Computed values

[PET-MAD-S 1.6 (machine-learned potential)] BeZn3S2Se2 (Pm): cell volume per atom = 19.8 Å^3/atom
[DFT-LDA] rhombohedral Sr2AuAs (R3m, rhombohedral): cell volume per atom = 30.2 Å^3/atom
[DFT (r2SCAN)] monoclinic Sr6SeSTe4 (C2/m, monoclinic): cell volume per atom = 34.7 Å^3/atom
[r2SCAN+rVV10] tetragonal Nb3Al (P4/mmm, tetragonal): cell volume per atom = 17.3 Å^3/atom